DFT results

Ni2SiO4 in Fd-3m, Ir substituting for Si, 1 in 4
functional: PBEsol+SOC
remark: doubtful: the moment doesn't fit the electron count, so bands are partly filled on this k-mesh
net spin moment of the cell: 13.4 μB
largest spin moment on one atom: 1.433 μB
largest orbital moment on one atom, in size: 0.292 μB

Ge1 Li1 Pd1 Sc1 in #216
functional: DFT-HSE06
theoretical widest gap near the Fermi level: 0.795 eV
theoretical gap between filled and empty levels: 0.795 eV

Cr1 Rh2 Te4(001) in #12, 11.8 Å thick film
functional: DFT-r2SCAN
work function: 4.9 eV

N2 P1 Sb1 Ti4 in #187, neutral Sb-on-P antisite defect (Sb(P)), 32-site supercell
functional: DFT-HSE06
density of states within about 0.4 eV of the Fermi level: 0.363 states/eV per atom